Task: estimate the r²SCAN result for cubic potassium technetium oxide (KTcO3) in Pm-3m.
Answer: ρ_calc 5.24 g/cm3, signed distance to the hull of all other phases (positive above) -1 meV per atom, cohesive energy 4.93 eV per atom and density of states at the Fermi energy 0.28 per eV per atom

Q: What does r2SCAN+rVV10 give for orthorhombic indium orthoarsenate in Pnma?
A: The volume is 13 Å3/atom.

Q: What does r2SCAN+rVV10 give for a (112)-oriented tetragonal ordered Cd0.5Zn0.5Te surface in P-4m2?
A: The surface energy is 0.4 J m⁻².

Task: estimate the r2SCAN with independent particles and HSE06's gap, at long wavelengths result for Si5C5H2 in P3m1 (gap: HSE06, wavelength: 589, thickness: 500).
Answer: zero-frequency IPA refractive index n(0) 2.31 and IPA birefringence Δn(0) in the static limit 0.030

Task: estimate the r²SCAN result for tetragonal Zr5CN4 in I4/m.
Answer: E_f -1.8 eV per atom

Q: What does r²SCAN give for trigonal titanium iron silicide (TiFe3Si2) in P-3m1?
A: The ρ_calc is 6.91 g/cm3, the signed distance to the hull of all other phases (positive above) is 5 meV per atom and the cohesive energy is 5.12 eV per atom.

Task: estimate the r²SCAN result for cubic strontium copper arsenide (SrCuAs) in P213.
Answer: volume 23 Å3/atom

Q: What does r2SCAN+rVV10 give for rhombohedral Rb15Ga(BF4)Br12Cl3 in R3m?
A: The bulk modulus B0 is 16 GPa.

Q: What does r²SCAN give for the (011) surface of Sr12GdBi11Cu12S36 in Pm?
A: The surface energy is 0.4 J m⁻².

Task: estimate the r2SCAN+rVV10 result for tetragonal Ba-Mg-Bi compound BaMg2Bi2 in I4/mmm.
Answer: E_f -0.8 eV per atom

Experiment gives Ti2O (hexagonal, P-3m1) a density of 5 g/cm³ (X-ray density).
Task: estimate the r²SCAN result for orthorhombic dititanium monoxide in Cmcm.
Answer: ρ_calc 5.02 g/cm3, cohesive energy 5.85 eV per atom and density of states at the Fermi energy 0.636 per eV per atom

Task: estimate the r2SCAN+rVV10 result for rhombohedral GeAs2O7 in R-3c.
Answer: electron density-of-states effective mass 0.46 m_e, DOS effective mass md* for holes 7.13 m_e, minimum energy separation to the next conduction band for states near the CBM 1.06 eV, electron effective mass in the lightest direction 0.40 m_e, maximum directional electron effective mass 0.51 m_e and splitting between the spin-up and spin-down conduction band minima 0.00 eV

Task: estimate the r²SCAN result for Mg2ZrNi in Cmcm.
Answer: volume 19 Å3/atom

Task: estimate the r²SCAN result for monoclinic barium cobalt silicide (BaCo2Si2) in P21/c.
Answer: bulk modulus B0 101 GPa

Q: What does HSE give for CrB6O12 in R-3?
A: The calculated smallest valence-to-conduction band separation at the same k-point is 2.18 eV.

Task: estimate the r²SCAN result for rhombohedral Ni-Pt-Al compound NiPt3Al4 in R3.
Answer: E_f -1.0 eV per atom